Calculated properties

At the r2SCAN+rVV10 level, BaPd2GeSe4 in #121 shows a resistivity times mean free path along worst axis of 68.8 ×10⁻¹⁶ Ω m².